Calculated properties

- A15 Nb3Pt (Pm-3n), +2% biaxial strain in the (001) plane, other dimensions held: r2SCAN mean density of states in a window of roughly ±0.2 eV centred on E_F 1.234 states/eV per atom, ΔE vs. the undeformed cell 20.50 meV atom⁻¹, mean in-plane stress (negative in compression) 9.480 GPa
- Hf2TiVN4 (P4mm), -3.6% uniaxial deformation along [100], cell otherwise fixed: PBEsol mean density of states in a window of roughly ±0.2 eV centred on E_F 0.474 states/eV per atom, ΔE vs. the undeformed cell 23.84 meV atom⁻¹, uniaxial stress (tension positive) -20.76 GPa
- Mn2OSe (I-4m2): LDA (remark: not the ground state) mean density of states in a window of roughly ±0.2 eV centred on E_F 0.777 states/eV per atom, average band velocity magnitude at E_F 1.529 10⁵ m/s, degree of spin polarisation around E_F 29.72 %, largest on-site spin moment 2.530 μ_B
- simple cubic Se (Pm-3m), at 4.5 GPa: PBE mean density of states in a window of roughly ±0.2 eV centred on E_F 0.445 states/eV per atom, average band velocity magnitude at E_F 16.97 10⁵ m/s